Calculated properties

1. Nb3RbO8 in P21/m: HSE calculated smallest direct band-gap energy Eg,dir 4.25 eV, calculated band gap including spin-orbit coupling 3.96 eV, volumetric mass density 4.34 g/cm^3, decomposition energy (negative if stable) 24 meV per atom
2. KH2S3 in P-1: r²SCAN+rVV10 volume per atom 20.6 Å3/atom
3. Gd2Ge2O7 in P1: r²SCAN volumetric mass density 6.63 g/cm^3, decomposition energy (negative if stable) 8 meV per atom, cohesive energy 6.02 eV per atom [experiment: Gd2Ge2O7 (phase not stated): density = 6.7 g/cm³]
4. TiGa4InSc3ZnO15 in P21: r²SCAN volume per atom 10.9 Å3/atom
5. AgI (203) in P4/nmm: r²SCAN+rVV10 (remark: perhaps lowered by a distortion) surface energy per unit area 0.26 J/m²
6. In8Ga7Al16RhO48 in P2: HSE calculated energy band gap 3.04 eV
7. Mo3Fe2O12 in Ia-3d: r²SCAN+U volumetric mass density 3.77 g/cm^3, decomposition energy (negative if stable) 60 meV per atom
8. Sn3Al2Ga8Mg3P16 in P23: derived from HSE06, and from the study of doping limits (r²SCAN, against HSE06's band edges) doping-limit window width 0.56 eV
9. TaSn6RhGa16O40 in P1: r²SCANh formation energy from the elements -1.96 eV per atom
10. Zn3Ni (11-20) in P63/mmc, no spin: r²SCAN vacuum work function 4.29 eV
11. Hg3B2F12 (10-10) in P63: r²SCAN+rVV10 EA (semi-local DFT) 6.25 eV, semilocal ionization energy 8.61 eV
12. Ta3ZnS6 (001) in P21/m: GGA-PBEsol vacuum work function 4.34 eV
13. IrAlBi2O6 in R-3, no spin: r²SCAN volume per atom 11.7 Å3/atom
14. Sc4Zr2SiN8 in C2/m, (110) surface: r²SCAN surface energy per unit area 1.03 J/m²
15. clinopyroxene MgGeO3 (110): r²SCAN surface energy per unit area 1.02 J/m²
16. HfZrCo2Al8Sb4 in I4/mmm: r²SCAN compression modulus 87 GPa
17. PbSe in Cmcm, (010) surface: HSE06, as a correction to r²SCAN+rVV10 (remark: the crystal distorts in a learned potential) HSE06 ionization potential 4.61 eV, depth of the HSE06 conduction band minimum below the vacuum level 3.42 eV [experiment: PbSe (Fm-3m): electron affinity = 4.2 eV]
18. Zr3N4 in C2/m, interstitial H: r²SCAN relaxation volume of one H interstitial -0.6 Å³, net spin moment change of the simulation cell after inserting one hydrogen atom 0.00 Bohr magnetons
19. AlBe2AgTe4 in Pmn21, carriers: holes: HSE06 with spin-orbit coupling where it matters, averaged at 300 K, over all directions avg. mh* at the HSE06 level 0.46 m₀
20. Ti16Ge8O47Se in P1: HSE volume per atom 19.7 Å3/atom
21. Sn3MnO8 (112) in Cmmm: r²SCAN+rVV10 surface energy per unit area 1.87 J/m²
22. NbTa12Lu3O36 in Pm: r²SCAN modulus of elasticity in shear 80 GPa, modulus of elasticity in tension 202 GPa
23. Mo17MnS36 in Amm2: r²SCAN+rVV10 volumetric mass density 4.85 g/cm^3, decomposition energy (negative if stable) 30 meV per atom, cohesive energy 4.96 eV per atom
24. Pd4Sb in P-1: r²SCAN volumetric mass density 11.27 g/cm^3, decomposition energy (negative if stable) 6 meV per atom, cohesive energy 4.14 eV per atom, electronic density of states at the Fermi level N(EF) 0.46 per eV per atom
25. GeW2O6 in P42/mnm: r²SCAN total magnetic moment per atom 0.00 μB/atom
26. HfSeS in P-3m1: r²SCAN formation energy from the elements -1.68 eV per atom
27. Be2Hf5C4 in P63/mmc: r²SCAN calculated energy band gap 0.00 eV
28. Zr3O3N2 in Cmcm, neutral O vacancy: r²SCAN change in total supercell magnetisation on introducing a vacancy 0.00 Bohr magnetons
29. Pt2NiTi in P4/mmm: r²SCAN volumetric mass density 14.83 g/cm^3, decomposition energy (negative if stable) -17 meV per atom, cohesive energy 6.00 eV per atom, electronic density of states at the Fermi level N(EF) 0.15 per eV per atom
30. AlCrMn2 (331) in Fm-3m: r²SCAN vacuum work function 4.45 eV
31. MAX-phase GaZr2C (10-10): r²SCAN ΔE_F* (r2SCAN) -2.78 eV
32. PdRb2Si5S12 in P4/n: r²SCAN modulus of elasticity in shear 8 GPa, modulus of elasticity in tension 21 GPa